MS-B86bl run on cubic Laves phase TmIr2 finished: electronic DOS in a window of about ±0.4 eV centered on the Fermi energy = 2.068 states/eV per atom, spin polarisation near the Fermi level = -63.94 %, largest atomic spin magnetic moment = 1.568 Bohr magnetons
r2SCAN run on Li2ScMnS4 [P2/m], Ti_Sc, 1 in 4 finished: electronic DOS in a window of about ±0.4 eV centered on the Fermi energy = 0.199 states/eV per atom, spin polarisation near the Fermi level = 99.08 %, net magnetic moment of the simulation cell (spin only) = 17 Bohr magnetons, largest atomic spin magnetic moment = 4.034 Bohr magnetons
MS2 run on beta′-TaRu finished: electronic DOS in a window of about ±0.4 eV centered on the Fermi energy = 0.965 states/eV per atom
vdW-DF3-opt2 run on LaGa3 [P63/mmc], neutral La-on-Ga antisite, 24-atom cell finished: electronic DOS in a window of about ±0.4 eV centered on the Fermi energy = 0.414 states/eV per atom
PBEsol run on AgTlVF6 [F-43m], neutral Vac_V, 36-atom cell finished: electronic DOS in a window of about ±0.4 eV centered on the Fermi energy = 0.531 states/eV per atom, spin polarisation near the Fermi level = -10.33 %, net magnetic moment of the simulation cell (spin only) = 0.999 Bohr magnetons, largest atomic spin magnetic moment = 0.188 Bohr magnetons
r2SCAN+rVV10 run on Y2PdAs2 [P63mc], Ni_Pd, 1 in 8 finished: electronic DOS in a window of about ±0.4 eV centered on the Fermi energy = 0.199 states/eV per atom
HISS run on La4GeTe3 [Cmmm] finished: electronic DOS in a window of about ±0.4 eV centered on the Fermi energy = 0.348 states/eV per atom
HSE12s run on Au7Ag3 [C2/m], Cd_Ag (next to 2 Ag and 10 Au), 16.7% Cd (remark: doubtful: the k-mesh, or the interpolation on it, may be too coarse) finished: electronic DOS in a window of about ±0.4 eV centered on the Fermi energy = 0.215 states/eV per atom
r2SCAN+SOC run on Zr4TaN4 [I4/m], neutral V_Zr, 36-atom cell finished: electronic DOS in a window of about ±0.4 eV centered on the Fermi energy = 0.359 states/eV per atom
LDA run on Hf4ZrSe6Te4 [P3m1], As substituting for Te (site 2 of 4), 1 in 12 finished: electronic DOS in a window of about ±0.4 eV centered on the Fermi energy = 0.238 states/eV per atom
PBEsol run on Cu2SnTe3 [Cm], Mg substituting for Sn, 1 in 5 finished: electronic DOS in a window of about ±0.4 eV centered on the Fermi energy = 0.297 states/eV per atom
PBEsol run on BaLaAl2O6 [Fm-3m], K substituting for La, 1 in 4 (remark: doubtful: the average over energy may be far from the value at the Fermi level itself, and can even change the other way) finished: electronic DOS in a window of about ±0.4 eV centered on the Fermi energy = 0.689 states/eV per atom
MGGAC run on PtPdSi [P4/nmm], neutral Pd-on-Si antisite, 24-atom cell finished: electronic DOS in a window of about ±0.4 eV centered on the Fermi energy = 0.352 states/eV per atom
r2SCAN run on Ta4AuC3 [P63/mmc], In substituting for Au, 25% In finished: electronic DOS in a window of about ±0.4 eV centered on the Fermi energy = 0.344 states/eV per atom
r2SCAN run on PtPd9Bi2 [P4/mmm], Ni_Pd (site 2 of 4), 1 in 18 finished: electronic DOS in a window of about ±0.4 eV centered on the Fermi energy = 0.965 states/eV per atom
r2SCAN+SOC run on Ca3Hf2TaN6 [C2/m], Zr_Hf, 1 in 6 finished: electronic DOS in a window of about ±0.4 eV centered on the Fermi energy = 0.158 states/eV per atom
r2SCAN+SOC run on Hf2TaSe6, free-standing 2D crystal finished: electronic DOS in a window of about ±0.4 eV centered on the Fermi energy = 0.371 states/eV per atom
PBEsol run on Ba5SnGe2 [Fmmm] finished: electronic DOS in a window of about ±0.4 eV centered on the Fermi energy = 0.596 states/eV per atom
r2SCAN run on TaWV2C4 [P2/m], Mo_W, 1 in 4 finished: electronic DOS in a window of about ±0.4 eV centered on the Fermi energy = 0.469 states/eV per atom
PBEsol run on TiAu2 [I4/mmm], Zn_Au, 1 in 18 finished: electronic DOS in a window of about ±0.4 eV centered on the Fermi energy = 0.737 states/eV per atom, spin polarisation near the Fermi level = 22.63 %, net magnetic moment of the simulation cell (spin only) = 3.407 Bohr magnetons, largest atomic spin magnetic moment = 0.327 Bohr magnetons
PBEsol run on Hf3Ti3Al2 [Pmm2] finished: electronic DOS in a window of about ±0.4 eV centered on the Fermi energy = 0.956 states/eV per atom
r2SCAN+D3(BJ) run on Sr2Au4ZnSi3 [P-4m2], neutral V_Sr, 30-atom cell finished: electronic DOS in a window of about ±0.4 eV centered on the Fermi energy = 0.368 states/eV per atom
MGGAC run on MgZr2N [R3m] finished: electronic DOS in a window of about ±0.4 eV centered on the Fermi energy = 0.518 states/eV per atom
PBEsol run on WAu9Sn2 [P1], close pair finished: electronic DOS in a window of about ±0.4 eV centered on the Fermi energy = 0.404 states/eV per atom
PBEsol run on B8 aluminum arsenide, Na_Al, 1 in 18 finished: electronic DOS in a window of about ±0.4 eV centered on the Fermi energy = 0.319 states/eV per atom
LDA run on ordered Sn0.5Ge0.25Si0.25 [Pm] finished: electronic DOS in a window of about ±0.4 eV centered on the Fermi energy = 0.084 states/eV per atom
r2SCAN+SOC run on WP2 [Cmc21], Sr substituting for W, 1 in 12 finished: electronic DOS in a window of about ±0.4 eV centered on the Fermi energy = 0.245 states/eV per atom
r2SCAN+rVV10 run on BaAg2BiAs [P4/nmm] finished: electronic DOS in a window of about ±0.4 eV centered on the Fermi energy = 0.251 states/eV per atom
r2SCAN+rVV10 run on CsCl-type cobalt monosilicide [Pm-3m], Sn_Co, 1 in 16 (remark: doubtful: the cells may differ in a second way, such as a distortion that only some of them made, so their differences needn't come from the stated change) finished: electronic DOS in a window of about ±0.4 eV centered on the Fermi energy = 0.369 states/eV per atom, spin polarisation near the Fermi level = 1.60 %, net magnetic moment of the simulation cell (spin only) = 1.459 Bohr magnetons, largest atomic spin magnetic moment = 0.776 Bohr magnetons
r2SCAN run on DyCu4Al8 [C2/m] finished: electronic DOS in a window of about ±0.4 eV centered on the Fermi energy = 0.334 states/eV per atom, spin polarisation near the Fermi level = -29.70 %, largest atomic spin magnetic moment = 4.767 Bohr magnetons
HSE06 run on Ru6Pt [C2/m], neutral C interstitial, 35-atom cell finished: electronic DOS in a window of about ±0.4 eV centered on the Fermi energy = 0.736 states/eV per atom
PBEsol run on TiRu2Al [P4/mmm] finished: electronic DOS in a window of about ±0.4 eV centered on the Fermi energy = 0.623 states/eV per atom